Q: What does r²SCAN give for tetragonal Cr1 Cu4 S4 (space group I$\bar{4}$2m)?
A: The K/μ is 2.53, the longitudinal sound velocity is 5.12 km/s, the transverse wave speed c$_{T}$ is 2.60 km/s, the mean sound velocity v$_{m}$ is 2.92 km/s, the Debye temperature θ$_{D}$ is 339 K and the theoretical minimum κ$_{L}$ is 0.87 W/m·K.

Task: estimate the r²SCAN+rVV10 result for rhombohedral In1 Sn4 Te5 (space group R$\bar{3}$m) (remark: metallic, and in good metals electrons carry most of the heat).
Answer: K/μ 1.90, longitudinal sound velocity 3.48 km/s, transverse wave speed c$_{T}$ 1.94 km/s, mean sound velocity v$_{m}$ 2.16 km/s, Debye temperature θ$_{D}$ 204 K and theoretical minimum κ$_{L}$ 0.41 W/m·K

Q: What does r²SCAN give for tetragonal Ga6 Hf1 Nb1 (space group P4/mmm) (remark: metallic, and in good metals electrons carry most of the heat)?
A: The K/μ is 1.32, the longitudinal sound velocity is 5.33 km/s, the transverse wave speed c$_{T}$ is 3.27 km/s, the mean sound velocity v$_{m}$ is 3.61 km/s, the Debye temperature θ$_{D}$ is 425 K and the theoretical minimum κ$_{L}$ is 1.0 W/m·K.

Q: What does r²SCAN give for cubic F6 Ga1 Y1 (space group Fm$\bar{3}$m)?
A: The K/μ is 2.42, the longitudinal sound velocity is 6.68 km/s, the transverse wave speed c$_{T}$ is 3.45 km/s, the mean sound velocity v$_{m}$ is 3.86 km/s, the Debye temperature θ$_{D}$ is 450 K and the theoretical minimum κ$_{L}$ is 1.2 W/m·K.